Simulation summary

Formula, Symmetry, Functional, Result, expt.
Ba2VS4, Pnma, DFT-r2SCAN, density 3.98 g/cm³; energy above competing phases 17 meV/atom; cohesive energy 4.83 eV/atom, -
TaSbO4, Pna21, DFT-r2SCAN, density 7.49 g/cm³; energy above competing phases -35 meV/atom; cohesive energy 6.07 eV/atom, density = 7.5 g/cm³ (stibiotantalite)
NaZrIr5Si2, P4/mmm, DFT-r2SCAN, density 13.10 g/cm³; cohesive energy 6.38 eV/atom; states at Fermi level 0.557 per eV per atom, -
Ga8SbBr8Cl7, C2, rev-vdW-DF2, density 3.54 g/cm³; energy above competing phases 75 meV/atom, -
LiHCO3, P21, r²SCAN+rVV10, density 2.09 g/cm³; energy above competing phases 9 meV/atom; cohesive energy 5.01 eV/atom, -
Rh5Pd3Sn2, R-3m, DFT-r2SCAN, density 11.71 g/cm³; energy above competing phases 56 meV/atom; cohesive energy 4.86 eV/atom; states at Fermi level 0.97 per eV per atom, -
TlF2, P63mc, DFT-r2SCAN, density 8.07 g/cm³; energy above competing phases 21 meV/atom; cohesive energy 3.28 eV/atom, -
AlF3, Pmmn, DFT-r2SCAN, density 2.59 g/cm³; energy above competing phases 31 meV/atom; cohesive energy 5.40 eV/atom, "AlF3 (R-3c): density = 3.2 g/cm³, cohesive energy = 2067.5 kJ/mol (298.15 K, enthalpy of atomisation at 298 K)"